| formula | system | theory | remark | result |
|---|---|---|---|---|
| CH3N adsorbed on Al/Co-terminated CoAl(110) | - | rev-vdW-DF2 | - | Bader net charge Q_ads -1.00 e; work function change upon adsorption at one adsorbate per 0.91 nm² -0.32 eV; wavenumber of the stiffest harmonic adsorbate mode 2957 cm^-1 |
| SiH4 on H-terminated Si0.5Ge0.5(100)-(2×1), with one H per dimer atom | coverage 0.82 per nm², intact | r2SCAN+rVV10 | one random arrangement of the alloy | sum of the net atomic Bader charges over the adsorbate -0.01 e; E_vac(after adsorption) − E_vac(before adsorption) -0.01 eV |
| Al(N(CH3)2)3 adsorbed on Al/Rh-terminated RhAl(110) precovered with 12.4 F per nm² | 1.77 nm² cell | rev-vdW-DF2 | the surface itself rearranges; the layer rearranges into a higher form than its reference, and a lower one may exist; an adsorbed state may be short-lived; the layer has a lower arrangement that the search missed; may include a further rebuilding of the surface | Bader net charge Q_ads 0.16 e; ΔΦ_ads -1.59 eV; wavenumber of the stiffest harmonic adsorbate mode 3094 cm^-1 |
| Mo((CH3)3CN)2(N(CH3)2)2(NH3) adsorbed on Mo/N-terminated β-Mo2N(001) | - | rev-vdW-DF2 | the program warned about an electronic state | Bader net charge Q_ads -1.27 e; work function change upon adsorption at one adsorbate per 1.62 nm² -1.47 eV; wavenumber of the stiffest harmonic adsorbate mode 3507 cm^-1 |
| Ru(CH3C(CH)CHC(CH2)CH3)(EtCp) adsorbed on Ru(10-15) | - | rev-vdW-DF2 | - | Bader net charge Q_ads -0.83 e; work function change upon adsorption at one adsorbate per 1.69 nm² -0.88 eV; wavenumber of the stiffest harmonic adsorbate mode 3093 cm^-1 |
| SiI2N(C(CH3)(NCH3))(CH3) on CoSi(100) with mixed Co–Si termination | - | rev-vdW-DF2 | - | Bader net charge Q_ads -0.27 e; work function change upon adsorption at one adsorbate per 1.17 nm² -1.12 eV; wavenumber of the stiffest harmonic adsorbate mode 3054 cm^-1 |
| Me2O adsorbed on α-cristobalite SiO2(101) with 4.9 single silanols per nm² | coverage 0.61 per nm², intact | r2SCAN+rVV10 | - | sum of the net atomic Bader charges over the adsorbate 0.05 e; E_vac(after adsorption) − E_vac(before adsorption) -0.45 eV |
| Si-terminated NiSi2(111) slab carrying adsorbed Ni(CH3N(CH3)CH2C(CH3)O) | - | rev-vdW-DF2 | - | Bader net charge Q_ads -1.40 e; work function change upon adsorption at one adsorbate per 1.15 nm² -0.84 eV; wavenumber of the stiffest harmonic adsorbate mode 3047 cm^-1 |
| adsorbed CH2C(O)CHCHCHCH on Ir(211) | - | rev-vdW-DF2 | - | Bader net charge Q_ads -0.62 e; work function change upon adsorption at one adsorbate per 1.09 nm² -0.79 eV; wavenumber of the stiffest harmonic adsorbate mode 3049 cm^-1 |
| Mo(CH2CHCH2)Cp adsorbed on Mo(321) | - | rev-vdW-DF2 | - | Bader net charge Q_ads -1.59 e; work function change upon adsorption at one adsorbate per 1.11 nm² -0.62 eV; wavenumber of the stiffest harmonic adsorbate mode 3061 cm^-1 |
| CH2CHCHC adsorbed on the Al/Ni-terminated NiAl(110) surface | - | rev-vdW-DF2 | - | Bader net charge Q_ads -1.28 e; work function change upon adsorption at one adsorbate per 0.94 nm² -0.35 eV; wavenumber of the stiffest harmonic adsorbate mode 3141 cm^-1 |
| CCHCHCHC adsorbed on Al/Ir-terminated IrAl(110) | - | rev-vdW-DF2 | - | Bader net charge Q_ads -1.12 e; work function change upon adsorption at one adsorbate per 1.02 nm² -0.73 eV; wavenumber of the stiffest harmonic adsorbate mode 3071 cm^-1 |
| adsorbed AlH on Pt(111) | - | rev-vdW-DF2 | - | Bader net charge Q_ads 1.41 e; work function change upon adsorption at one adsorbate per 1.29 nm² -0.17 eV; wavenumber of the stiffest harmonic adsorbate mode 1892 cm^-1 |
| SiH2I2 adsorbate on a bare silicon (100) substrate, p(2×2) buckled-dimer surface | coverage 0.85 per nm², intact | r2SCAN+rVV10 | at best metastable, as a reacted form is lower in r2SCAN+rVV10 | sum of the net atomic Bader charges over the adsorbate 0.09 e; E_vac(after adsorption) − E_vac(before adsorption) -0.54 eV |
| N2O on clean Cu(111) | coverage 1.14 per nm², intact | r2SCAN+rVV10 | at best metastable, as a reacted form is lower in r2SCAN+rVV10 | sum of the net atomic Bader charges over the adsorbate -0.05 e; change in work function on adsorption (ΔΦ) -0.16 eV |
| Cu(CH3N(CH3)CH2CH(CH2)O) adsorbed on Al-terminated θ-CuAl2(001) | - | rev-vdW-DF2 | - | Bader net charge Q_ads -2.09 e; work function change upon adsorption at one adsorbate per 1.46 nm² -0.87 eV; wavenumber of the stiffest harmonic adsorbate mode 3045 cm^-1 |
| single-atom O adsorbate on the Ni(111) facet | - | rev-vdW-DF2 | - | Bader net charge Q_ads -0.85 e; work function change upon adsorption at one adsorbate per 0.85 nm² 0.17 eV; wavenumber of the stiffest harmonic adsorbate mode 496 cm^-1 |
| Mo(N(CH3)2)2 adsorbed on Si-terminated tetragonal MoSi2(112) | - | rev-vdW-DF2 | - | Bader net charge Q_ads -1.07 e; work function change upon adsorption at one adsorbate per 1.24 nm² -0.95 eV; wavenumber of the stiffest harmonic adsorbate mode 3018 cm^-1 |
| Ti(cyclo[CCHCHCHCH])Cl3 adsorbed on Al-terminated γ-TiAl(110) | - | rev-vdW-DF2 | - | Bader net charge Q_ads -2.26 e; work function change upon adsorption at one adsorbate per 1.37 nm² 0.32 eV; wavenumber of the stiffest harmonic adsorbate mode 3127 cm^-1 |
| atomic Si adsorbed on Si-terminated CoSi2(111) | - | rev-vdW-DF2 | - | Bader net charge Q_ads 0.23 e; work function change upon adsorption at one adsorbate per 1.12 nm² -0.12 eV; wavenumber of the stiffest harmonic adsorbate mode 194 cm^-1 |
| O3 adsorbed at a hydroxylated wurtzite ZnO(0001) surface bearing 5.6 OH in bridging sites per nm² | coverage 0.92 per nm², intact | r2SCAN+rVV10 | the gap nearly closes, so it's sensitive to the cell and method; the slab has an unscreened polarization field; a bond of the surface opens | sum of the net atomic Bader charges over the adsorbate -0.83 e; E_vac(after adsorption) − E_vac(before adsorption) 0.86 eV; absolute Hirshfeld spin moment of the adsorbate 0.90 Bohr magnetons |
| adsorbed MoO2Cl2 on hydroxylated bixbyite-type In2O3(111), 3.4 bridging OH/nm² | coverage 0.56 per nm², intact | r2SCAN+rVV10 | a bond of the surface opens | sum of the net atomic Bader charges over the adsorbate -0.43 e; E_vac(after adsorption) − E_vac(before adsorption) 0.87 eV |
| RuCp2 adsorbed on fluorinated rutile TiO2(110), with 5.2 terminal F and 5.2 bridging F per nm² | coverage 0.87 per nm², intact | r2SCAN+rVV10 | the gap nearly closes, so it's sensitive to the cell and method; the surface is metastable, as it has a lower form | sum of the net atomic Bader charges over the adsorbate 0.52 e; E_vac(after adsorption) − E_vac(before adsorption) -2.03 eV; absolute Hirshfeld spin moment of the adsorbate 0.46 Bohr magnetons |
| ZnEt2 adsorbed on Ge(100)-(2×1), with one Cl on each dimer atom | coverage 0.78 per nm², intact | r2SCAN+rVV10 | at best metastable, as a reacted form is lower in r2SCAN+rVV10 | sum of the net atomic Bader charges over the adsorbate 0.03 e; E_vac(after adsorption) − E_vac(before adsorption) 0.03 eV |